Simulation summary

Boltzmann equation in r2SCAN+rVV10 predicts that tetragonal AgCuZnSnTe4 (space group #82) (temperature: 300) has an orientation-averaged phonon thermal conductivity at 300 K from r²SCAN Boltzmann transport calculations of 3.38 W m⁻¹ K⁻¹, a lowest principal lattice thermal conductivity at 300 K from the phonon Boltzmann equation with r2SCAN force constants of 3.05 W m⁻¹ K⁻¹, a ratio of largest to smallest principal lattice thermal conductivity at 300 K from the phonon Boltzmann equation at the r²SCAN level of 1.16, a mean ratio of phonon line width to phonon frequency at 300 K (DFT-BTE, r2SCAN) of 2.13 % and a fraction of the phonon thermal conductivity carried by interband tunneling at 300 K (r2SCAN BTE) of 2.36 %.
Boltzmann equation in r2SCAN+rVV10 predicts that orthorhombic ZrGeTe4 (space group #36) (temperature: 300) has an orientation-averaged phonon thermal conductivity at 300 K from r²SCAN Boltzmann transport calculations of 3.72 W m⁻¹ K⁻¹, a lowest principal lattice thermal conductivity at 300 K from the phonon Boltzmann equation with r2SCAN force constants of 1.03 W m⁻¹ K⁻¹, a ratio of largest to smallest principal lattice thermal conductivity at 300 K from the phonon Boltzmann equation at the r²SCAN level of 7.24, a mean ratio of phonon line width to phonon frequency at 300 K (DFT-BTE, r2SCAN) of 1.30 % and a fraction of the phonon thermal conductivity carried by interband tunneling at 300 K (r2SCAN BTE) of 1.00 %.
Boltzmann equation in r2SCAN+rVV10 gives La2Al2Ge (space group Cmcm) (temperature: 300) (remark: without scattering by electrons or spins; metallic, and in good metals electrons carry most of the heat; the lattice part leaves out scattering by electrons, so may be too high) an orientation-averaged phonon thermal conductivity at 300 K from r²SCAN Boltzmann transport calculations of 4.66 W m⁻¹ K⁻¹, a lowest principal lattice thermal conductivity at 300 K from the phonon Boltzmann equation with r2SCAN force constants of 3.20 W m⁻¹ K⁻¹ and a ratio of largest to smallest principal lattice thermal conductivity at 300 K from the phonon Boltzmann equation at the r²SCAN level of 1.85.
Boltzmann equation in r2SCAN+rVV10 predicts that NaInSn2 (space group P212121) (temperature: 300) has an orientation-averaged phonon thermal conductivity at 300 K from r²SCAN Boltzmann transport calculations of 0.89 W m⁻¹ K⁻¹, a lowest principal lattice thermal conductivity at 300 K from the phonon Boltzmann equation with r2SCAN force constants of 0.78 W m⁻¹ K⁻¹, a ratio of largest to smallest principal lattice thermal conductivity at 300 K from the phonon Boltzmann equation at the r²SCAN level of 1.38, a mean ratio of phonon line width to phonon frequency at 300 K (DFT-BTE, r2SCAN) of 3.93 % and a fraction of the phonon thermal conductivity carried by interband tunneling at 300 K (r2SCAN BTE) of 15.05 %.
Boltzmann equation in r2SCAN gives orthorhombic distrontium silicide (temperature: 300) an orientation-averaged phonon thermal conductivity at 300 K from r²SCAN Boltzmann transport calculations of 1.52 W m⁻¹ K⁻¹, a lowest principal lattice thermal conductivity at 300 K from the phonon Boltzmann equation with r2SCAN force constants of 1.39 W m⁻¹ K⁻¹, a ratio of largest to smallest principal lattice thermal conductivity at 300 K from the phonon Boltzmann equation at the r²SCAN level of 1.19, a mean ratio of phonon line width to phonon frequency at 300 K (DFT-BTE, r2SCAN) of 2.20 % and a fraction of the phonon thermal conductivity carried by interband tunneling at 300 K (r2SCAN BTE) of 8.79 %.
Boltzmann equation in r2SCAN predicts that cubic BiIrSe (space group #198) (temperature: 300) has an orientation-averaged phonon thermal conductivity at 300 K from r²SCAN Boltzmann transport calculations of 11.82 W m⁻¹ K⁻¹, a lowest principal lattice thermal conductivity at 300 K from the phonon Boltzmann equation with r2SCAN force constants of 11.82 W m⁻¹ K⁻¹, a ratio of largest to smallest principal lattice thermal conductivity at 300 K from the phonon Boltzmann equation at the r²SCAN level of 1.00, a mean ratio of phonon line width to phonon frequency at 300 K (DFT-BTE, r2SCAN) of 0.30 % and a fraction of the phonon thermal conductivity carried by interband tunneling at 300 K (r2SCAN BTE) of 1.00 %.
Boltzmann equation in r2SCAN predicts that rhombohedral BiAlO3 (temperature: 300) has an orientation-averaged phonon thermal conductivity at 300 K from r²SCAN Boltzmann transport calculations of 4.82 W m⁻¹ K⁻¹, a lowest principal lattice thermal conductivity at 300 K from the phonon Boltzmann equation with r2SCAN force constants of 4.67 W m⁻¹ K⁻¹, a ratio of largest to smallest principal lattice thermal conductivity at 300 K from the phonon Boltzmann equation at the r²SCAN level of 1.10, a mean ratio of phonon line width to phonon frequency at 300 K (DFT-BTE, r2SCAN) of 3.68 % and a fraction of the phonon thermal conductivity carried by interband tunneling at 300 K (r2SCAN BTE) of 11.96 %.
Boltzmann equation in r2SCAN predicts that trigonal SrMg2Sb2 (space group #164) (temperature: 300) has an orientation-averaged phonon thermal conductivity at 300 K from r²SCAN Boltzmann transport calculations of 7.55 W m⁻¹ K⁻¹, a lowest principal lattice thermal conductivity at 300 K from the phonon Boltzmann equation with r2SCAN force constants of 7.05 W m⁻¹ K⁻¹, a ratio of largest to smallest principal lattice thermal conductivity at 300 K from the phonon Boltzmann equation at the r²SCAN level of 1.11, a mean ratio of phonon line width to phonon frequency at 300 K (DFT-BTE, r2SCAN) of 0.94 % and a fraction of the phonon thermal conductivity carried by interband tunneling at 300 K (r2SCAN BTE) of 0.97 %.
Boltzmann equation in r2SCAN predicts that KCuZrSe3 (space group Cmcm) (temperature: 300) has an orientation-averaged phonon thermal conductivity at 300 K from r²SCAN Boltzmann transport calculations of 1.64 W m⁻¹ K⁻¹, a lowest principal lattice thermal conductivity at 300 K from the phonon Boltzmann equation with r2SCAN force constants of 0.54 W m⁻¹ K⁻¹, a ratio of largest to smallest principal lattice thermal conductivity at 300 K from the phonon Boltzmann equation at the r²SCAN level of 4.38, a mean ratio of phonon line width to phonon frequency at 300 K (DFT-BTE, r2SCAN) of 4.57 % and a fraction of the phonon thermal conductivity carried by interband tunneling at 300 K (r2SCAN BTE) of 13.68 %.